According to Boltzmann equation in r²SCAN, Cs4BiZnInTe3 (Pma2) (temperature: 300) has an isotropic average of the lattice thermal conductivity at 300 K at the r2SCAN level of 0.40 W/(m K), a minimum over directions of the lattice thermal conductivity κl at 300 K from r2SCAN Boltzmann transport of 0.24 W/(m K), a ratio of maximum to minimum directional lattice thermal conductivity at 300 K from the Boltzmann transport equation with the r2SCAN functional of 2.80, a ⟨Γ/ω⟩ (phonon BTE, r2SCAN, 300 K) of 4.36 % and a relative coherence contribution to the lattice thermal conductivity at 300 K (BTE, r2SCAN) of 19.77 %.
At the r²SCANh, of the electrons alone, at long wavelengths level, Lu2Ge2O7 (C2/m) shows a birefringence of 0.038 and a refractive index (RI) of 1.791.
At the linear response in r²SCAN level, ZrTiNb3In (P4mm) shows a λep of 1.09.
At the r²SCAN, with independent particles level, TaSiAs (P4/nmm) shows an Im(ñ) of the film at 193 nm of 3.49, a 193 nm refractive index (RI) of the film of 2.09 and a thickness giving an optical density (OD) of 3 at a wavelength of 193 nm of 29 nm.
At the Boltzmann equation in r²SCAN+rVV10 level, CsSbTe4 (P21/c) shows a relative coherence contribution to the lattice thermal conductivity at 300 K (BTE, r2SCAN) of 55.51 %, a ratio of maximum to minimum directional lattice thermal conductivity at 300 K from the Boltzmann transport equation with the r2SCAN functional of 1.48, a minimum over directions of the lattice thermal conductivity κl at 300 K from r2SCAN Boltzmann transport of 0.19 W/(m K), a ⟨Γ/ω⟩ (phonon BTE, r2SCAN, 300 K) of 7.56 % and a r²SCAN+rVV10 κl,avg at T = 300 K of 0.23 W/(m K).
According to r²SCAN+U, Ti4O6NF (Cm) has a bulk modulus of 172 GPa.
According to r²SCAN, from the optical spectrum, V2H (P42/mnm) has a free-carrier plasma energy of 5.32 eV.
According to r²SCAN+U, NiAs2O6 (0001) (P-31m) (remark: may be polar) has a surface formation energy of 2.35 J m-2.